amorphous phase of InGaZnO4 (270 K/ps quench), In atom (neighbours O at 2.06, 2.09, 2.11, 2.20 and 2.35 Å; nearest metal Ga at 2.92 Å; 2.33 Å from the defect) at an O vacancy (charge +1; the missing O was bonded to 2 In and 1 Ga; nearest metals Ga at 1.3 Å, In at 2.3 Å, In at 3.0 Å, Zn at 3.1 Å and Zn at 3.6 Å) / LAK on r2SCAN geometries (remark: a learned potential made the glass; it may ionize in a larger cell; this form is never the stable one in HSE06) / s contribution to the local spin moment in the PAW sphere: 0.011 electrons / α minus β p-electron population in the atom's PAW sphere: 0.008 electrons / spin-up minus spin-down d occupation in the atom's PAW sphere: 0.004 electrons